Calculated properties

r2SCAN + SOC predicts that orthorhombic Co3Hf2Ni4 [Fmmm] has an anisotropy constant K of 1.20 MJ/m³ and a magnetocrystalline anisotropy energy of 0.28 meV per magnetic atom.

r2SCAN + SOC gives hexagonal Co5W [P-62m] an anisotropy constant K of -0.10 MJ/m³ and a magnetocrystalline anisotropy energy of -0.0084 meV per magnetic atom.

r2SCAN + SOC gives tetragonal MgMnO6W [P42nm] an anisotropy constant K of -0.086 MJ/m³ and a magnetocrystalline anisotropy energy of -0.050 meV per magnetic atom.

r2SCAN + SOC gives tetragonal CuPd9V2 [P4/mmm] an anisotropy constant K of 0.017 MJ/m³ and a magnetocrystalline anisotropy energy of 0.0091 meV per magnetic atom.

r2SCAN + SOC gives CrAgAl2 [P4/mmm] an anisotropy constant K of 0.25 MJ/m³ and a magnetocrystalline anisotropy energy of 0.092 meV per magnetic atom.

r2SCAN + SOC predicts that monoclinic F8FeH2Na2 [C2/m] has an anisotropy constant K of 1.15 MJ/m³, a magnetocrystalline anisotropy energy of 1.0 meV per magnetic atom, a magnetocrystalline anisotropy field μ₀H_A of 8.7 T, a dimensionless magnetic hardness (κ) of 3.63 and an upper limit of the energy product of 22 kJ/m³.

r2SCAN + SOC gives monoclinic CrNbO4 [C2/m] an anisotropy constant K of 0.097 MJ/m³ and a magnetocrystalline anisotropy energy of 0.046 meV per magnetic atom.

r2SCAN + SOC gives tetragonal IrNi12Zn3 [P4/mmm] an anisotropy constant K of 3.99 MJ/m³, a magnetocrystalline anisotropy energy of 0.34 meV per magnetic atom, a magnetocrystalline anisotropy field μ₀H_A of 22 T, a dimensionless magnetic hardness (κ) of 4.97 and an upper limit of the energy product of 40 kJ/m³.

r2SCAN + SOC predicts that hexagonal FeGa2Mg6 [P-62m] has an anisotropy constant K of 0.15 MJ/m³ and a magnetocrystalline anisotropy energy of 0.16 meV per magnetic atom.

r2SCAN + SOC predicts that tetragonal LaMnO4 [I41/amd] has an anisotropy constant K of 0.10 MJ/m³ and a magnetocrystalline anisotropy energy of 0.059 meV per magnetic atom.

r2SCAN + SOC gives tetragonal FeO4Ru [I41md] an anisotropy constant K of -0.59 MJ/m³ and a magnetocrystalline anisotropy energy of -0.12 meV per magnetic atom.

r2SCAN + SOC predicts that Zr3Fe7B2 [R-3m] has an anisotropy constant K of 0.22 MJ/m³ and a magnetocrystalline anisotropy energy of 0.031 meV per magnetic atom.

r2SCAN + SOC gives tetragonal Mn4NbTi5 [P4/mmm] an anisotropy constant K of -0.084 MJ/m³ and a magnetocrystalline anisotropy energy of -0.019 meV per magnetic atom.

r2SCAN + SOC predicts that L21 FeRh2Sn has an anisotropy constant K of 2.00 MJ/m³ and a magnetocrystalline anisotropy energy of 0.75 meV per magnetic atom.

r2SCAN + SOC predicts that orthorhombic CoMnTa [Imma] has an anisotropy constant K of 5.89 MJ/m³, a magnetocrystalline anisotropy energy of 0.74 meV per magnetic atom, a magnetocrystalline anisotropy field μ₀H_A of 16 T, a dimensionless magnetic hardness (κ) of 2.94 and an upper limit of the energy product of 170 kJ/m³.

r2SCAN + SOC gives Fe4Pd15Zn [P4/mmm] an anisotropy constant K of -0.18 MJ/m³ and a magnetocrystalline anisotropy energy of -0.083 meV per magnetic atom.